Simulation summary

gas-phase dissociation S(OH)(OtBu) → S(OH) + OtBu by B2GP-PLYP-D3(BJ)//ωB97X-D3(BJ) (remark: not checked against measurements) => bond cleavage energy at 0 K 2.79 eV
TiO2 (anatase, 16 f.u.) with Ti partially replaced by 1 Dy and 1 Ta, lowest in energy of the arrangements tried, cell shape and volume relaxed, space group P1 by DD-PBE0 on r2SCAN+rVV10 geometries (remark: not checked against measurements; 4f levels left out) => calculated electronic band gap 3.59 eV
2H-aluminum nitride, Cr_Al, q = -1, 4 unpaired e⁻, directional avg., excl. free-carrier scattering by r2SCAN + T-matrix and Boltzmann transport (remark: this method missed its lab check on dopants that give free carriers; the defect's scattering is probably a little low; leaves out scattering by the defect's spin or reorientation) => defect concentration for a 10% reduction in lattice thermal conductivity at room temperature 2.9e+18 cm^-3, defect concentration for a 50% reduction in lattice thermal conductivity at room temperature 5.5e+19 cm^-3
chlorine substituted on an Si site at the coincidence interface of Pnma NiSi(010) with Ta-terminated TaN(0001) in the WC structure, one solute per 1.42 nm² of interface, lattice-matched at 5:19 surface cells with a 7.4° twist, mismatch strain of 3.5% and -3% taken up by TaN by DFT (r2SCAN) (remark: not checked against measurements; an idealized interface, with no sites tried inside the TaN; the host has moments that may be an artifact; the conductor would break within itself first) => FS segregation energy on the TaN side of the fracture with respect to substitutional solute in bulk NiSi (negative favors segregation) -5.90 eV
Si3N4 in P31c, α-Si3N4-type structure, in shear on (11-20) along [0001], other stresses relaxed by DFT (PBEsol) (remark: the same calculation in r2SCAN missed its lab check; the indices depend on the axes' setting, which may be turned 180° about c from the usual one) => ideal shear strength (first maximum of the true stress) 28.1 GPa
gas-phase dissociation ScCp2(SiH3) → ScCp2 + SiH3 by ωB97M-V//ωB97X-D3(BJ) (remark: not checked against measurements) => bond cleavage energy at 0 K 2.46 eV
H-terminated 4H-SiC(0001) (one H per surface Si atom), etch step (*C)3Si• + Cl2(g) → (*C)3SiCl + Cl(g) (the dangling bond taking Cl from Cl2), simulation cell of 0.98 nm² by r2SCAN+rVV10 (remark: not checked against measurements; on the hexagonally stacked one of this polytype's two terraces) => energy required to desorb the volatile reaction product 0.27 eV
amorphous In2O3, In atom (neighbours O at 2.06, 2.12, 2.19, 2.20 and 2.20 Å; nearest metal In at 3.24 Å), defect-free quenched configuration #6 by LAK ΔSCF on r2SCAN geometries (remark: not checked against measurements; a learned potential made the glass) => In 3d core-level shift (CLS) from the mean In binding energy in the pristine film 0.20 eV